Computed values

Crystal  Space group  Functional  Remark  Result  observed
Mg3B2N4  P-3m1  r²SCAN  -  mass per unit volume 2.34 g cm⁻³; E_coh 5.00 eV/atom  -
K2AgFeCl6  P21/c  r2SCAN+rVV10  -  mass per unit volume 3.10 g cm⁻³; energy relative to competing phases -9 meV/atom; E_coh 3.34 eV/atom  -
LiYbSn  P63/mmc  r²SCAN  -  net spin moment 0.00 μ_B/atom  -
Cs2TlAgCl6  Fm-3m  r2SCAN+rVV10  -  formation enthalpy -1.55 eV/atom  -
SrPbFe2O6  Fm-3m  r2SCAN+rVV10  -  formation enthalpy -1.88 eV/atom  -
Sr4MnO6  I4/mmm  r²SCAN  -  net spin moment 0.00 μ_B/atom  -
SrIn2Se4  Cccm  r2SCAN+rVV10  -  V/N 29.0 Å3/atom  -
WB4  P63/mmc  GGA-PBE  -  net spin moment 0.00 μ_B/atom  -
ScMgRhPb  F-43m  HSE  -  theoretical VBM–CBM gap 0.26 eV  -
NaBeAs  Pnma  HSEsol  -  theoretical VBM–CBM gap 2.05 eV  -
SrZrN2  R-3m  HSE  -  formation enthalpy -1.40 eV/atom  -
NbKrIBr4  P-1  r2SCAN+rVV10  -  mass per unit volume 4.34 g cm⁻³; energy relative to competing phases 12 meV/atom; E_coh 2.81 eV/atom  -
Ba3Y2UO9  P63/mmc  r²SCAN  -  V/N 17.1 Å3/atom  -
CaMgP2Se6  Pc  r2SCAN+rVV10  -  net spin moment 0.00 μ_B/atom  -
Zn3VSiN5  P21  r²SCAN  -  V/N 11.0 Å3/atom  -
Fe2O3  C2/m  HSE  -  theoretical VBM–CBM gap 3.16 eV  Fe2O3 (phase not stated): band gap 2.2 eV (bulk)
BaAlGeH  P3m1  HSE  -  theoretical VBM–CBM gap 1.21 eV  -
Mo2ReO8  C2/m  r2SCAN+rVV10  -  theoretical VBM–CBM gap 0.36 eV  -
YCo2Si2  I4/mmm  the RPA on formation and cohesion (on PBEsol's orbitals)  from ferromagnetic hcp Co  compound formation energy from RPA total energies -0.77 eV/atom  -
CaZrNi2Sb2  P-4m2  GGA-PBE  -  formation enthalpy -0.68 eV/atom  -
BeMnF4  I41/amd  r²SCAN  -  V/N 10.7 Å3/atom  -
Th2RhSi3  Fmmm  r²SCAN  -  net spin moment 0.00 μ_B/atom  -
K2AgCuO4  Amm2  HSE  -  theoretical min. direct gap 3.13 eV  -
Na2PbI4  I4/mmm  an optimally tuned hybrid (PBE-based, with a spin-orbit correction)  -  theoretical optimally tuned hybrid-functional separation between the lowest direct gap and the fundamental gap 0.00 eV  -
GeF2  P213  r2SCAN+rVV10  -  formation enthalpy -2.04 eV/atom  GeF2 (P212121): formation enthalpy -157.35 kcal/mol, or -2.2745 eV/atom (298 K)
Li2InGaTe4  I-4  HSE  -  theoretical min. direct gap 2.47 eV  -
Rb3CuZrS4  Cm  r²SCAN  -  V/N 32.0 Å3/atom  -
Ba2Ge5S12  P1  r2SCAN+rVV10  -  mass per unit volume 3.67 g cm⁻³; energy relative to competing phases 54 meV/atom; E_coh 4.10 eV/atom  -
Th2Co15Zn2  R-3m  r²SCAN  -  theoretical VBM–CBM gap 0.00 eV  -
TiTcS2Br2  Imm2  an optimally tuned hybrid with spin-orbit coupling  -  theoretical VBM–CBM gap 1.07 eV  -
CsEu2Nb3O10  P4/mmm  r2SCAN+U, with Eu²⁺ and U = 5 eV  -  electronic band gap from Hubbard-corrected r2SCAN with 4f states included 0.18 eV  -
CaMgTe2  P4/nmm  r2SCAN+rVV10  -  formation enthalpy -1.43 eV/atom  -